First-principles data

Within GGA-PBEsol, the (11-20) surface plane of 2H-GaSb (slab thickness = 8.6 Å) is found to have a mean nearest-neighbour distance of 2.626 angstrom, a film thickness t from the outermost nuclear positions of 6.963 angstrom and a shortest interatomic contact of 2.609 angstrom.